orthorhombic Ba1 Mn1 O1 P2 Ti1 in Pmmm, orthorhombic / r2SCAN / average DOS within approximately ±0.2 eV of the Fermi level 0.449 states/eV per atom / DOS spin polarization near E_F 3.11 % / highest spin moment of any atom 3.490 μ_B
orthorhombic Mo2 Si4 Ta1 Ti1 in Pmm2, orthorhombic / PBEsol / average DOS within approximately ±0.2 eV of the Fermi level 0.473 states/eV per atom / G_VRH 64.70 GPa / Young's modulus (Voigt–Reuss–Hill average) 174.3 GPa / Poisson's ratio (Voigt–Reuss–Hill average) 0.347 / polycrystalline longitudinal elastic wave velocity v_l 6.049 km/s / isotropic aggregate V_S 2.925 km/s
rhombohedral As1 O1 Sc2 in R-3m, rhombohedral / LDA / average DOS within approximately ±0.2 eV of the Fermi level 0.442 states/eV per atom / average band velocity magnitude at E_F 4.297 10⁵ m/s
YPd2Al3 in P6/mmm, +3% biaxial strain in the (10-10) plane / PBEsol+SOC / average DOS within approximately ±0.2 eV of the Fermi level 0.418 states/eV per atom